Nb$_2$S (niobium sulfide) [C2/m], chlorine substitutional on sulfur (Cl$_\text{S}$) (site 1 of 2), 1 in 12 by PET-MAD-S 1.6 (machine-learned potential) → ΔE$_{sub}$ 1.6 eV
NiSeO$_4$ (nickel(II) selenate) [Cmcm], tellurium substitutional on selenium (Te$_\text{Se}$), 1 in 6 by DFT (PBEsol) → theoretical largest eigenvalue gap in the neighborhood of the Fermi level 0.243 eV, theoretical energy separation between the highest filled and lowest empty states 0.243 eV
intermetallic PdAu$_2$ [R-3m] by AM05 → theoretical band gap 0.0 eV
V$_2$Pd$_2$C (vanadium palladium carbide) [R-3m], (10-11) facet, 9.8 Å film by HSE12s → average DOS within approximately ±0.2 eV of the Fermi level 0.579 states/eV per atom
ordered Cd$_{0.5}$Hg$_{0.5}$O(11-20) surface [R-3m], 5.2 Å film by TPSS → VBM depth below vacuum 5.2 eV
Bi$_4$Br$_2$Ca$_4$ClIO$_8$ [P1] by r2SCAN meta-GGA → direction-averaged hole mass m$_h$ (harmonic mean) 2.147 m_e
intermetallic Ti$_7$Al [Fm-3m], neutral aluminum vacancy (V$_\text{Al}$), 32-atom cell, Al-rich by DFT-LDA → formation energy 3.4 eV
intermetallic Mg$_2$La$_8$In(0 0 1) surface [C2/m], 15.2 Å film by DFT-LDA (remark: doubtful: it includes the strain energy of another functional's geometry) → surface formation energy 0.9 J m⁻²
intermetallic SrCuBi(11-20) surface [R3m], 4.6 Å film by r²SCAN+SOC (remark: doubtful: it includes the strain energy of another functional's geometry) → surface formation energy 0.6 J m⁻²
intermetallic Zr$_2$CoNi$_9$ [P4/mmm] by DFT (PBEsol) → average DOS within approximately ±0.4 eV of the Fermi level 0.782 states/eV per atom, degree of spin polarisation around E$_F$ -57.34 %, largest atomic spin magnetic moment 2.019 μB
YGeBi [Cmcm], (001) surface, 8.3 Å film by SevenNet-0 (machine-learned potential) → surface formation energy 0.5 J m⁻²
KNa$_2$P (potassium sodium phosphide) [Pmmn], (0 1 0) facet, 16.0 Å film by HSE06 hybrid DFT → conduction band minimum below the vacuum level 2.0 eV
intermetallic MgSc$_2$Al$_9$ [P4/mmm] by r2SCAN meta-GGA → lattice parameter along the a axis 4.088 angstrom, c lattice constant 12.30 angstrom
SnZrBr$_6$ (tin zirconium bromide) [R-3], selenium substitutional on bromine (Se$_\text{Br}$), 1 in 24 by DFT-LDA (remark: doubtful: the moment doesn't fit the electron count, so bands are partly filled on this k-mesh) → theoretical largest eigenvalue gap in the neighborhood of the Fermi level 0.890 eV, theoretical energy separation between the highest filled and lowest empty states 0.000 eV
YZrGe (yttrium zirconium germanide) [I4/mmm], (1 0 0) facet, 8.2 Å film by HSE06 hybrid DFT → vacuum work function 3.3 eV
Nb3Se4 [P63/m], P substituting for Se (6-fold site), 1 in 24 by HSE06 hybrid DFT → average DOS within approximately ±0.4 eV of the Fermi level 0.307 states/eV per atom